First-principles data

* NiSi in Pnma, migration of a lattice Ni atom into a neighboring V_Ni site, 2.64 Å hop along (-0.5, 0, 0.12) in fractional coordinates: RPBE + a wind-force scattering model (remark: the same calculation in r2SCAN missed its lab check; its sign is often wrong in transition metals) electromigration wind-force coefficient K, Z*_wind × ρ, with j parallel to the jump vector (negative = force in the direction of electron flow) -214 uOhm cm
* the reaction CH3CHCH2* → CH2CHCH2* + H* on Mo(111): harmonic transition-state theory on rev-vdW-DF2 (remark: this method missed its lab check on barriers) log10(kf/s⁻¹) at 200 °C 10.9, log10(kf/s⁻¹) at 300 °C 11.3, log10(kf/s⁻¹) at 400 °C 11.5, log10 kb (s⁻¹ per site, unit coverages) at 300 °C 7.7, log10 of the reaction probability per gas-surface collision at 300 °C 0.0
* diamond cubic Si in Fd-3m, interstitial H, charge +1: r2SCAN distance between H and its 2 nearest Si neighbours 1.58 Å, distance from H to each of its 3rd to 8th closest Si neighbors 3.06 Å
* an isolated pair of neutral Cl and Ru atoms, lowest electronic state found, head-on collision, by centre-of-mass energy: scalar-relativistic MP2 (remark: not checked against measurements) r_min at 1 eV 1.663 Å, r_min at 3 eV 1.598 Å, r_min at 10 eV 1.452 Å, r_min at 30 eV 1.253 Å, r_min at 100 eV 1.010 Å, r_min at 300 eV 0.793 Å
* thermal ALD process for IrAl with IrF₆ as the first precursor and AlH(CH₃)₂ as the second reactant on Al- and Ir-co-terminated IrAl(110), doses: 10 Pa for 2 s then 100 Pa for 10 s, with 5 s purges: a mean-field microkinetic model on r2SCAN+rVV10//rev-vdW-DF2 (worse than guessing on published processes) (remark: this model missed its lab check; some by-products' volatility is assumed; saturation is unsure, as dense layers rebuild the surface; self-limited growth, off the film's composition, with solid C favoured) net Al GPC at 200 °C 0.00 atoms/nm², net Ir GPC at 200 °C 1.8 atoms/nm²
* amorphous SiO₂ bearing 4.1 OH groups per square nanometer, C atom (in C2H5Al; bonded to 3 H and C) of the adsorbed product of the step O-H* + O-AlEt2* → (O)2AlEt* + C2H6 (earlier: AlEt3 monomer binds at O-H and loses Et as C2H6), adsorbate coverage of 0.69 per nm²: r2SCAN ΔSCF on r2SCAN+rVV10 geometries (remark: not checked against measurements; one small patch, and a learned potential made the glass; the surface is metastable, as it has a lower form; the product may have lower forms) shift in carbon 1s binding energy from that of carbon bonded to 3 H and one C in the gas-phase AlEt3 monomer 0.18 eV, initial-state part of the C 1s shift (relative to C bonded to 3 H and C in gaseous AlEt3) 0.59 eV, final-state (screening) part of the C 1s shift (relative to C bonded to 3 H and C in gaseous AlEt3) -0.41 eV
* a free-standing (211) film of 2 cation layers cut from antipolar orthorhombic (Pbca) ZrO2, indexed on a 10.1 × 5.3 × 5.1 Å cell, bare: LDA on r2SCAN+rVV10 geometries (remark: not checked against measurements; it may have no barrier to the lower form; only metastable) surface formation energy (mean of both faces) 1.43 J m-2, energy difference E − Em (m: bulk monoclinic P21/c phase) 1041.6 meV per cation, magnitude of the vacuum-level offset between the two faces 0.00 eV
* hexagonal La₂O₃, fluorine substitutional on oxygen complexed with a missing lanthanum atom, charge -2, on the O site with 4 La at 2.37 to 2.45 Å, atom: F with 3 La at 2.47 to 2.50 Å and 3 O at 2.81 to 3.07 Å, part of the defect: r2SCAN ΔSCF (remark: such values missed their lab check, which had only other elements) F 1s BE shift referenced to the fluorine-on-oxygen defect with charge +1 -0.85 eV, initial-state F 1s binding-energy shift with respect to the F_O defect with charge +1 -0.97 eV, final-state contribution to the F 1s core-level shift relative to F on the O site in charge state +1 0.12 eV